DFT results

Crystal, System, Theory, Remark, Enthalpy at 298 K relative to the separated reactants [kJ/mol]
product-side complex on the gas-phase ligand-exchange pathway from TaBr5 + Zn(C2H5)2 to Ta(C2H5)Br4 + Zn(C2H5)Br, 2S+1 = 1, ωB97M-V//ωB97X-D3(BJ), not checked against measurements, -123.1
the product complex of the gas-phase ligand exchange NbCl5 + AlH(CH3)2 → NbHCl4 + Al(CH3)2Cl, singlet, r²SCAN-D4//ωB97X-D3(BJ), not checked against measurements, -128.6
initial complex formed between InCl3 and CH3OH in the gas phase before protolytic cleavage to In(CH3O)Cl2 and HCl, 2S+1 = 1, PW6B95-D3(BJ)//ωB97X-D3(BJ), not checked against measurements, -83.1
pre-reaction complex of the gas-phase ligand exchange TaI5 + AlH(CH3)2 → TaHI4 + Al(CH3)2I, 2S+1 = 1, r²SCAN-D4//ωB97X-D3(BJ), not checked against measurements, -28.9
reactant complex of the gas-phase reaction CH3C(O)OH + Si(OCH3)(OSiH3)3 → CH3OH + Si(OSiH3)3(OC(O)(CH3)), singlet; second reactant: a molecular model of a methoxy group; surface modeled: silica, PW6B95-D3(BJ)//ωB97X-D3(BJ), not checked against measurements, -44.6
product complex of the gas-phase reaction Si(CH3)3(NHSi(CH3)3) + HOSiH2OSiH2OH → Si(CH3)3(OSiH2OSiH2OH) + Si(CH3)3(NH2), singlet; path: proton relay through the neighboring OH; second reactant: a molecular model of a pair of neighbouring silanols; surface modeled: silica, ωB97M-V//ωB97X-D3(BJ), not checked against measurements, -101.6
the reactant complex of the gas-phase ligand exchange Mo(CH2CHCH2)Cp(CO)2 + AlH3 → MoHCp(CO)2 + AlH2(CH2CHCH2), singlet, PBE0-D3(BJ)//ωB97X-D3(BJ), not checked against measurements, -58.8
reactant complex of the gas-phase reaction Al(CH3CH(CH3)O)(CH3)2 + Si(NH2)(OSiH3)3 → Al(CH3)2(NH2) + Si(OSiH3)3(OCH(CH3)2), singlet; second reactant: a molecular model of an amino group on oxide; surface modeled: silicon oxynitride, PW6B95-D3(BJ)//ωB97X-D3(BJ), not checked against measurements, -118.8